At the DFT-HSE06 level, the 4f7/2 core orbital of hafnium in C5 Hf1 Ta5 (C2/m) shows a binding energy with respect to EF of 14.51 eV.

According to DFT-r2SCAN, the 4f core orbital of hafnium in Hf1 Te5 (Cmcm) (reference: hafnium, in space group 194) has a binding energy with respect to EF of 15.61 eV, a binding energy shift ΔEB of 1.41 eV, an initial-state CLS of 1.19 eV and a core-hole screening contribution to the binding energy shift of 0.22 eV.

According to DFT-r2SCAN, the 3d core orbital of antimony in F2 O1 Sb2 Sr2 Ti2 (I4/mmm) (reference: antimony, in space group 166) has a binding energy with respect to EF of 527.23 eV, a binding energy shift ΔEB of -0.97 eV, an initial-state CLS of -1.25 eV and a core-hole screening contribution to the binding energy shift of 0.28 eV.

At the DFT-HSE06 level, the 2p3/2 core orbital of gallium in A15 Nb3Ga shows a binding energy with respect to EF of 1112.78 eV.

At the DFT-r2SCAN level, the 1s core orbital of nitrogen in C3 N1 Ta4 (Pm-3m) (reference: TiN, in space group 225) shows a binding energy with respect to EF of 398.06 eV, a binding energy shift ΔEB of 0.89 eV, an initial-state CLS of 0.97 eV and a core-hole screening contribution to the binding energy shift of -0.08 eV.

At the DFT-r2SCAN level, the 2p core orbital of zinc in CsCl-type MnZn (reference: zinc, in space group 194) shows a binding energy with respect to EF of 1021.64 eV, a binding energy shift ΔEB of -0.16 eV, an initial-state CLS of -0.04 eV and a core-hole screening contribution to the binding energy shift of -0.12 eV.

At the DFT-r2SCAN level, the 4f core orbital of iridium in Ir3 La1 P2 (C2/m) (reference: iridium, in space group 225) shows a binding energy with respect to EF of 60.49 eV, a binding energy shift ΔEB of -0.31 eV, an initial-state CLS of -0.56 eV and a core-hole screening contribution to the binding energy shift of 0.25 eV.

At the DFT-r2SCAN level, the 3d core orbital of rhodium in Al5 Rh2 (P63/mmc) (reference: rhodium, in space group 225) shows a binding energy with respect to EF of 307.79 eV, a binding energy shift ΔEB of 0.59 eV, an initial-state CLS of -0.05 eV and a core-hole screening contribution to the binding energy shift of 0.64 eV.